Computed values

Task: estimate the r²SCAN result for Mg at the Σ13 symmetric tilt grain boundary of bcc Mo with boundary plane (510) and tilt axis [001] (replacing molybdenum 3.0 Å from the grain-boundary plane, one solute atom for every 0.76 nm²) (remark: this method missed its lab check).
Answer: impurity segregation energy with respect to the substitutional position in bulk Mo (negative = attractive) 0.12 eV

Q: What does GGA-PBEsol give for Co at the coincidence interface of Mo(110) with Ta-terminated WC-type TaN(0001) (one solute atom per 1.05 nm², matched at 15:14 surface cells, rotated by 0.4°, TaN strained by 1.4% and -0.7%) (remark: not checked against measurements; an idealized interface, with no sites tried inside the TaN)?
A: The E_seg,min (from a bulk Mo substitutional site, negative if bound) is -0.40 eV.

Q: What does r²SCAN give for Nb segregated to the coincidence interface between Mo(110) and body-centered cubic Ta(110) (interfacial solute density of one atom per 0.63 nm², 9:8 surface cells in coincidence at 19.5°, tantalum layer strained by 1.1% and 1.1%) (remark: not checked against measurements; an idealized interface, with no sites tried inside the Ta; an atom of the conductor has entered the other material)?
A: The E_seg,min (from a bulk Mo substitutional site, negative if bound) is 0.07 eV.

Q: What does r²SCAN give for Ta at the Mo(110)/TiN(001) coincidence interface (most compressed Mo site substituted (one solute per 0.84 nm²), 12:10 commensurate cells, misorientation 26.2°, TiN strains -1.9% and -4.1%) (remark: not checked against measurements; an idealized interface, with no sites tried inside the TiN)?
A: The impurity segregation energy with respect to the substitutional position in bulk Mo (negative = attractive) is 0.28 eV.